Q: What does r2SCAN meta-GGA give for Hf migration by the vacancy mechanism in AuAl2 in Fm-3m (on Al's site, paired with a vacancy of Al)?
A: The Bader charge on Hf at the saddle point is 1.56 e, the μ(Hf) at the transition state is 0 μ_B, the relaxation volume ΔV_rel at the transition state is 3.0 Å^3, the nearest hafnium-aluminum distance at the transition state is 2.78 Å and the nearest hafnium-gold distance at the transition state is 2.79 Å.

Task: estimate the r2SCAN meta-GGA result for C on O's site next to Sr on Hf's site in monoclinic HfO2 in P21/c (charge +2, on the O site with 3 Hf at 2.04 to 2.14 Å).
Answer: Bader charge of one Hf atom 3.9 Å from the defect center 2.60 e, ⟨q_Bader⟩ over 2 O atoms at 4.0 Å from the defect centre -1.29 e, Bader charge of one O atom 4.6 Å from the defect center -1.35 e and Bader charge of one O atom 5.8 Å from the defect center -1.33 e